Computed values

According to DFT-HSE06, interstitial hydrogen near the interface between GeO2 and Ge(001) (amorphous GeO2 layer, 3.7 Å away from interface 1, bonded to 1 oxygen atom(s) when the charge is +1 and 1 when it is -1) (remark: one site in one model; one charge is only metastable; the H stays a proton, with its electrons on the stack's own atoms; this method missed its lab check) has an E(0/-1) − EV, with EV of Ge of 0.71 eV, a trap depth below the Ge conduction band, 0/-1 transition of -0.05 eV, an E(0/-1) − EV, with EV of amorphous GeO2 of 4.16 eV and a depth of the (0/-1) defect level below the conduction band edge of amorphous GeO2 of 1.03 eV.
At the TASK level, a Si dangling bond (backed by two O and one Ge) near the interface of SiO2 on Ge(001) (d_int = 1.1 Å (in a-SiO2, from interface #2)) (remark: one site in one model; one charge is only metastable; a nearby site is lower; a lower state of another sort isn't counted; the same calculation in HSE06 missed its lab check) shows an E(+1/0) − EV, with EV of Ge of 0.78 eV and an E(0/-1) − EV, with EV of Ge of 0.96 eV.